Computed values

Formula	Symmetry	Case	Method	Remark	Surface energy [J/m²]
tantalum vanadium oxide Ta3VO8	Cm, monoclinic	(110) surface	DFT (r2SCAN)	-	1.0
Li-Co-Ga compound Li2CoGa8	P4/mmm, tetragonal	(113) surface, non-spin-polarized	DFT (r2SCAN)	-	0.8
La-Ir-Au compound La2IrAu	P21/m, monoclinic	(20-1) surface	DFT (r2SCAN)	-	0.9
(110)-oriented ordered InSb0.5P0.5 surface	I-42d, tetragonal	-	DFT (r2SCAN)	-	0.6
Ca5Au2	C2/c	(111) surface	r2SCAN+rVV10	-	0.7
thallium niobium selenide TlNbSe2	P-6m2, hexagonal	(0001) surface	DFT (r2SCAN)	-	0.2
thallium vanadium selenide Tl3VSe4	I-43m, cubic	(110) surface	r2SCAN+rVV10	may be polar	0.6
Ta2N	P-31m	(0001) surface	DFT (r2SCAN)	-	2.8
calcium aluminum germanide CaAl2Ge2	P-3m1, trigonal	(10-12) surface	r2SCAN+rVV10	-	1.0
Rb2Cd3SnP4	Cm	(20-1) surface	DFT (r2SCAN)	-	0.3
Zn2GeO4	R-3	(3-1-21) surface	DFT (r2SCAN)	-	1.1
Cu2MgSnSe4	I-4	(211) surface	DFT (r2SCAN)	-	0.5
(100)-oriented GeSiSe3 surface	C2/m, monoclinic	-	r2SCAN+D4	-	0.2
(101)-oriented MgHgSi2P4 surface	I-4, tetragonal	-	DFT (r2SCAN)	-	0.8
K2SrTi10O22	Cm	(111) surface	DFT (r2SCAN)	-	1.0
barium lanthanum oxide Ba3LaO4	R-3m, rhombohedral	(01-15) surface	r2SCAN+rVV10	-	0.7
(10-11)-oriented SrSi4O9 surface	P321, trigonal	-	DFT (r2SCAN)	may be polar	1.4
magnesium beryllium tin phosphide MgBeSn2P4	I-4, tetragonal	(121) surface	DFT (r2SCAN)	-	0.9
Bi5Fe2O12	C2/m	(100) surface	DFT (r2SCAN)	-	0.4
YMg2In3	Pmmm	(110) surface	DFT-PBEsol	-	0.7
Ti3Zn2Al2	Cmmm	(061) surface	DFT (r2SCAN)	-	1.7
strontium lutetium bismuth oxide Sr2LuBiO6	P21/c, monoclinic	(010) surface	r2SCAN+rVV10	-	1.5
Cu-Ag-Ga compound Cu6AgGa6	Immm, orthorhombic	(001) surface	DFT (r2SCAN)	-	0.9
Ti6InBi	Pm-3	(211) surface	DFT (r2SCAN)	-	1.6
V-Re compound V13Re2	P-1, triclinic	(10-1) surface	DFT (r2SCAN)	-	2.9
(10-2)-oriented CsSb2S4 surface	P-1, triclinic	-	DFT (r2SCAN)	-	0.2
MnAl3	Pm-3m	(110) surface	DFT (r2SCAN)	-	1.2
silver indium gallium sulfide Ag2InGaS4	I-42m, tetragonal	(102) surface	DFT (r2SCAN)	-	0.4
calcium aluminum nitride Ca3Al2N4	C2/c, monoclinic	(100) surface	DFT (r2SCAN)	may be polar	1.7
Sr-Sn compound Sr2Sn	Pnma, orthorhombic	(210) surface	DFT (r2SCAN)	-	0.6
In5PbSb3Te	P1	(203) surface	r2SCAN+rVV10	-	0.5
copper gallium tin selenide CuGaSnSe4	I-4, tetragonal	(101) surface	DFT (r2SCAN)	may be polar	0.5